The S_Ge defect in ordered GeSe0.75S0.25 (P-1) (Wyckoff 2i, at 0.24 0.87 0.38 in direct coordinates) was studied in DD-RSH-CAM, where its transition level above valence band (0/-2) equals 0.68 eV and its transition level below conduction band (0/-2) equals 0.78 eV.
The Ge_As defect in GeAs2O4 (P21/c) (4e site at (0.27, 0.59, 0.71), most favorable growth conditions for the defect) was studied in r2SCAN with HSE06 band edges (remark: further charges may be stable), where its formation energy with Fermi level in mid gap equals 0.55 eV.
A V_Hf-F_O pair in monoclinic HfO2 (P21/c) was studied in HSE06 hybrid DFT (remark: the host may rearrange around F_O–v_Hf(+2); a lower state of F_O–v_Hf(+2) may be missing; v_Hf(+1) can rearrange into a lower defect; the host may rearrange around v_Hf(+1); a lower state of v_Hf(+1) may be missing), where its binding energy (positive if they attract) (Fermi level at the host's own trapped hole's level) equals -0.01 eV.
Within r2SCAN+rVV10, the (001) surface plane of ZnC4N6 (Pnma) (N (out of C2N) termination above 2 C (out of C2N) and N) is found to have a theoretical gap at face of 5.13 eV.
Within r2SCAN+rVV10, HgTe (P3221) is found to have a nearest neighbours (Hg–Te) of 2.73 Å.
The (001) surface plane of BaNb2O6 (Pmma) (2 O termination above Nb2O2, from the bulk band edges) was studied in HSE06 hybrid DFT, where its ionization energy equals 7.5 eV.
Within r2SCAN on a learned potential's paths, migration of the rubidium vacancy in cubic perovskite RbHgF3 (ion charge: 1, path: the easiest) is found to have a migration barrier of 0.90 eV.
The Al_Ti defect in CaSc2TiO6 (R3) was studied in HSE06 hybrid DFT (remark: further charges may be stable), where its transition level above valence band (+1/-1) equals 0.91 eV and its transition level below conduction band (+1/-1) equals 4.30 eV.